Calculated properties

Task: estimate the an independent-particle absorption spectrum (r2SCAN, shifted to HSE06's gap) result for Pr₃Re₂O₉ (space group P1̄, no. 2) (gap: HSE06, wavelength: 589, thickness: 500) (remark: 4f levels left out).
Answer: calculated height of the onset of absorption above the band gap 0.11 eV, refractive index at 589 nm 2.59 and birefringence at 589 nm 0.603

Task: estimate the an independent-particle absorption spectrum (r2SCAN, shifted to HSE06's gap) result for Hf₃GeO₈ (space group I4̄2m, no. 121) (gap: HSE06, wavelength: 589, thickness: 500).
Answer: calculated height of the onset of absorption above the band gap 0.21 eV, refractive index at 589 nm 2.08 and birefringence at 589 nm 0.067

Q: What does an independent-particle absorption spectrum (r2SCAN, shifted to HSE06's gap) give for delafossite CuInO₂ (space group R3̄m, no. 166) (gap: HSE06, wavelength: 589, thickness: 500)?
A: The calculated height of the onset of absorption above the band gap is 1.40 eV, the refractive index at 589 nm is 2.15 and the birefringence at 589 nm is 0.195.

Q: What does an independent-particle absorption spectrum (r2SCAN, shifted to HSE06's gap) give for CaMg₂N₂ (space group P3̄m1, no. 164) (gap: HSE06, wavelength: 589, thickness: 500)?
A: The calculated height of the onset of absorption above the band gap is 0.05 eV, the refractive index at 589 nm is 2.31 and the birefringence at 589 nm is 0.098.

Q: What does an independent-particle absorption spectrum (r2SCAN, shifted to HSE06's gap) give for Mg₃NF₃ (space group Pm3̄m, no. 221) (gap: HSE06, wavelength: 589, thickness: 500)?
A: The calculated height of the onset of absorption above the band gap is 0.01 eV, the refractive index at 589 nm is 1.61 and the birefringence at 589 nm is 0.000.

Task: estimate the an independent-particle absorption spectrum (r2SCAN, shifted to HSE06's gap) result for Mg₂ZnS₃ (space group Cmc2₁, no. 36) (gap: HSE06, wavelength: 589, thickness: 500).
Answer: calculated height of the onset of absorption above the band gap 0.05 eV, refractive index at 589 nm 2.13 and birefringence at 589 nm 0.017

Task: estimate the an independent-particle absorption spectrum (r2SCAN+U+rVV10, shifted to HSE06's gap) result for CrMo7Br16Cl8 (space group Cm) (gap: HSE06, wavelength: 589, thickness: 500).
Answer: calculated height of the onset of absorption above the band gap 0.18 eV, refractive index at 589 nm 2.21 and birefringence at 589 nm 0.246